DFT results

| formula | case | method | remark | result |
|---|---|---|---|---|
| an isolated pair of neutral Te and Os atoms | lowest electronic state found, relative to the separate atoms | scalar-relativistic MP2 | not checked against measurements; lacks spin-orbit coupling, which matters here | two-body interaction energy at 2 Å separation -0.696 eV; two-body interaction energy at 2.2 Å separation -2.789 eV |
| isolated neutral F–Cu diatomic system | lowest electronic state found, relative to the separate atoms | scalar-relativistic Hartree-Fock | not checked against measurements | two-body interaction energy at 0.45 Å separation 688.3 eV; two-body interaction energy at 0.5 Å separation 491.0 eV; two-body interaction energy at 0.6 Å separation 267.3 eV; two-body interaction energy at 0.7 Å separation 155.5 eV; two-body interaction energy at 0.8 Å separation 93.53 eV; two-body interaction energy at 0.9 Å separation 56.15 eV |
| isolated neutral Rb–Rh diatomic system | lowest electronic state found, relative to the separate atoms | scalar-relativistic LDA | not checked against measurements | two-body interaction energy at 1.3 Å separation 42.20 eV; two-body interaction energy at 1.4 Å separation 25.22 eV; two-body interaction energy at 1.5 Å separation 14.36 eV; two-body interaction energy at 1.6 Å separation 7.454 eV; two-body interaction energy at 1.8 Å separation 0.525 eV; two-body interaction energy at 2 Å separation -1.764 eV |
| isolated neutral Ne–In diatomic system | lowest electronic state found, relative to the separate atoms | scalar-relativistic r2SCAN | not checked against measurements | two-body interaction energy at 3 Å separation 0.013 eV |
| isolated neutral Cu–Cd diatomic system | lowest electronic state found, relative to the separate atoms | scalar-relativistic LDA | not checked against measurements | two-body interaction energy at 2.2 Å separation -0.841 eV; two-body interaction energy at 2.4 Å separation -1.058 eV |
| an isolated pair of neutral F and S atoms | lowest electronic state found, relative to the separate atoms | scalar-relativistic ωB97M-V | not checked against measurements | two-body interaction energy at 1.4 Å separation -2.887 eV |
| an isolated pair of neutral He and Al atoms | lowest electronic state found, relative to the separate atoms | scalar-relativistic MP2 | not checked against measurements | two-body interaction energy at 0.05 Å separation 5440.9 eV; two-body interaction energy at 0.07 Å separation 3502.7 eV; two-body interaction energy at 0.1 Å separation 2114.3 eV; two-body interaction energy at 0.125 Å separation 1497.1 eV; two-body interaction energy at 0.15 Å separation 1105.5 eV; two-body interaction energy at 0.2 Å separation 658.6 eV |
| isolated neutral Ar–Os diatomic system | lowest electronic state found, relative to the separate atoms | scalar-relativistic r2SCAN | not checked against measurements | two-body interaction energy at 0.3 Å separation 7907.4 eV; two-body interaction energy at 0.35 Å separation 5293.9 eV; two-body interaction energy at 0.4 Å separation 3655.6 eV; two-body interaction energy at 0.45 Å separation 2572.6 eV; two-body interaction energy at 0.5 Å separation 1851.0 eV; two-body interaction energy at 0.6 Å separation 1026.0 eV |
| an isolated pair of neutral Mg and As atoms | lowest electronic state found, relative to the separate atoms | scalar-relativistic LDA | not checked against measurements | two-body interaction energy at 1.1 Å separation 42.39 eV; two-body interaction energy at 1.2 Å separation 29.02 eV; two-body interaction energy at 1.3 Å separation 20.14 eV; two-body interaction energy at 1.4 Å separation 14.01 eV; two-body interaction energy at 1.5 Å separation 9.656 eV; two-body interaction energy at 1.6 Å separation 6.179 eV |
| an isolated pair of neutral H and Ru atoms | lowest electronic state found, relative to the separate atoms | scalar-relativistic ωB97M-V | not checked against measurements | two-body interaction energy at 0.25 Å separation 580.7 eV; two-body interaction energy at 0.3 Å separation 401.0 eV; two-body interaction energy at 0.35 Å separation 284.6 eV; two-body interaction energy at 0.4 Å separation 204.4 eV; two-body interaction energy at 0.45 Å separation 147.9 eV; two-body interaction energy at 0.5 Å separation 107.8 eV |
| an isolated pair of neutral V and Pd atoms | lowest electronic state found, relative to the separate atoms | scalar-relativistic LDA | not checked against measurements | two-body interaction energy at 0.6 Å separation 979.9 eV; two-body interaction energy at 0.7 Å separation 540.2 eV; two-body interaction energy at 0.8 Å separation 307.6 eV; two-body interaction energy at 0.9 Å separation 181.9 eV; two-body interaction energy at 1 Å separation 109.8 eV; two-body interaction energy at 1.1 Å separation 65.99 eV |
| isolated neutral Ni–In diatomic system | lowest electronic state found, relative to the separate atoms | scalar-relativistic CCSD(T) | not checked against measurements | two-body interaction energy at 1.4 Å separation 24.32 eV; two-body interaction energy at 1.5 Å separation 14.85 eV; two-body interaction energy at 1.6 Å separation 8.785 eV; two-body interaction energy at 1.8 Å separation 2.415 eV; two-body interaction energy at 2 Å separation -0.222 eV; two-body interaction energy at 2.2 Å separation -1.475 eV |